{"compound": "Ag2Eu2PAs", "space_group": "P-6m2", "system": "neutral P-on-As antisite (P_As), 24-atom supercell", "method": "DFT-PBEsol", "remark": "doubtful: the average over energy may be far from the value at the Fermi level itself, and can even change the other way", "electronic DOS in a window of about ±0.4 eV centered on the Fermi energy [states/eV per atom]": 2.374}